formula; case; method; remark; initial-state In 1s binding-energy shift (relative to its element's mean in the defect-free film) [eV]; initial-state In 1s binding-energy shift (relative to the same atom without the defect) [eV]
amorphous-phase In₂O₃; "In atom (bonded to 5 O; 4.00 Å from the defect) at an O vacancy (charge +2; the missing O was bonded to 3 In; nearest metals In at 2.5 Å, In at 2.9 Å, In at 3.2 Å, In at 3.6 Å and In at 3.8 Å)"; r²SCAN; "not checked against measurements; a learned potential made the glass; includes a lasting rearrangement of the glass; without the cell's charged background, about 0.2 eV higher per unit of positive charge; with the core hole its sign may differ"; 0.27; 0.02
amorphous In-Zn mixed oxide with a molar In-to-Zn ratio of 5:1; "In atom (bonded to 6 O; to 5 O without the defect; 3.98 Å from the defect) at interstitial H (charge -1; as H on metal; nearest metals In at 1.9 Å, In at 1.9 Å, In at 2.1 Å, In at 3.0 Å and In at 3.2 Å)"; r²SCAN; "not checked against measurements; a learned potential made the glass; usually not the lowest form at this charge; without the cell's charged background, about 0.2 eV higher per unit of positive charge; with the core hole its sign may differ"; 0.07; -0.18
a-InGaZnO (In:Ga:Zn = 10:1:1); "In atom (bonded to 5 O; 2.67 Å from the defect) at interstitial H (charge +1; as a hydroxyl; nearest metals Zn at 2.2 Å, In at 2.6 Å, In at 2.7 Å, In at 2.8 Å and In at 2.9 Å)"; r²SCAN; "not checked against measurements; a learned potential made the glass; without the cell's charged background, about 0.2 eV higher per unit of positive charge; with the core hole its sign may differ"; -0.24; 0.11
a-InGaZnO (In:Ga:Zn = 2:1:1); "In atom (with a share of the trapped electrons; neighbours O at 2.18, 2.26, 2.35 and 2.46 Å; nearest metal Zn at 2.60 Å; 4.01 Å from the defect) at interstitial H (charge -1; as a hydroxyl; nearest metals In at 2.5 Å, Zn at 2.5 Å, In at 2.6 Å, In at 2.6 Å and Zn at 2.7 Å)"; r²SCAN; "not checked against measurements; a learned potential made the glass; metals trap two of the electrons, and in HSE06 such forms are almost never as stable as charge +1; without the cell's charged background, about 0.2 eV higher per unit of positive charge; with the core hole its sign may differ"; 0.34; -0.02
amorphous-phase InGaZnO₄; "In atom (bonded to 6 O; 3.28 Å from the defect) at interstitial H (charge -1; as a hydroxyl; nearest metals Ga at 2.5 Å, Ga at 2.5 Å, Zn at 2.6 Å, Zn at 3.0 Å and In at 3.3 Å)"; r²SCAN; "not checked against measurements; a learned potential made the glass; it may ionize in a larger cell; metals trap two of the electrons, and in HSE06 such forms are almost never as stable as charge +1; includes a lasting rearrangement of the glass; without the cell's charged background, about 0.2 eV higher per unit of positive charge; with the core hole its sign may differ"; 0.36; 0.39
a-InGaZnO (In:Ga:Zn = 3:1:1); "In atom (bonded to 5 O; to 6 O without the defect; 2.94 Å from the defect) at interstitial H (charge -1; as H on metal; nearest metals In at 1.8 Å, Zn at 1.9 Å, Ga at 2.7 Å, In at 2.9 Å and In at 3.3 Å)"; r²SCAN; "not checked against measurements; a learned potential made the glass; usually not the lowest form at this charge; without the cell's charged background, about 0.2 eV higher per unit of positive charge; with the core hole its sign may differ"; 0.30; 0.05
amorphous In-Ga-Zn oxide (In:Ga:Zn = 1:2:1); "In atom (bonded to 6 O; 3.46 Å from the defect) at an O vacancy (charge 0; the missing O was bonded to 1 Ga and 3 Zn; nearest metals Zn at 1.5 Å, Zn at 1.6 Å, Zn at 1.6 Å, Ga at 2.7 Å and In at 3.5 Å)"; r²SCAN; "not checked against measurements; a learned potential made the glass; with the core hole its sign may differ"; -0.63; -0.11
amorphous In-Ga oxide (In:Ga = 3:1); "In atom (bonded to 5 O; to 6 O without the defect; 2.26 Å from the defect) at an O vacancy (charge +2; the missing O was bonded to 3 In; nearest metals In at 2.3 Å, In at 2.4 Å, In at 2.5 Å, In at 2.8 Å and Ga at 3.7 Å)"; r²SCAN; "not checked against measurements; a learned potential made the glass; without the cell's charged background, about 0.2 eV higher per unit of positive charge; with the core hole its sign may differ"; 0.07; 0.18
amorphous In-Zn mixed oxide with a molar In-to-Zn ratio of 1:1; "In atom (bonded to 6 O; 2.57 Å from the defect) at interstitial H (charge -1; as a hydroxyl; nearest metals In at 2.6 Å, In at 2.6 Å, Zn at 2.7 Å, In at 2.7 Å and In at 2.9 Å)"; r²SCAN; "not checked against measurements; a learned potential made the glass; it may ionize in a larger cell; metals trap two of the electrons, and in HSE06 such forms are almost never as stable as charge +1; without the cell's charged background, about 0.2 eV higher per unit of positive charge; with the core hole its sign may differ"; 0.54; -0.14
amorphous In-Ga mixed oxide with a molar In-to-Ga ratio of 2:1; "In atom (bonded to 5 O; 2.97 Å from the defect) at an O vacancy holding one H (charge +1; as H on metal; the missing O was bonded to 1 In and 2 Ga; nearest metals Ga at 2.1 Å, Ga at 2.5 Å, In at 3.1 Å, Ga at 3.2 Å and Ga at 3.6 Å)"; r²SCAN; "not checked against measurements; a learned potential made the glass; without the cell's charged background, about 0.2 eV higher per unit of positive charge; with the core hole its sign may differ"; -0.17; -0.04
amorphous In-Ga mixed oxide with a molar In-to-Ga ratio of 1:2; "In atom (neighbours O at 2.13, 2.13, 2.20, 2.23 and 2.34 Å; H at 1.84 Å; nearest metal Ga at 3.03 Å; 1.84 Å from the defect) at interstitial H (charge -1; as H on metal; nearest metals In at 1.8 Å, Ga at 2.1 Å, Ga at 3.1 Å, Ga at 3.4 Å and Ga at 3.7 Å)"; r²SCAN; "not checked against measurements; a learned potential made the glass; usually not the lowest form at this charge; without the cell's charged background, about 0.2 eV higher per unit of positive charge; with the core hole its sign may differ"; -0.61; -0.47
amorphous In-Ga-Zn oxide (In:Ga:Zn = 4:2:3); "In atom (bonded to 4 O; to 5 O without the defect; 3.24 Å from the defect) at an O vacancy holding two H (charge +2; as one H on metal and a hydroxyl; the missing O was bonded to 1 In, 1 Ga and 2 Zn; nearest metals Ga at 1.8 Å, Zn at 2.1 Å, In at 2.5 Å, Zn at 2.9 Å and Zn at 3.5 Å)"; r²SCAN; "not checked against measurements; a learned potential made the glass; without the cell's charged background, about 0.2 eV higher per unit of positive charge; with the core hole its sign may differ"; 0.19; 0.07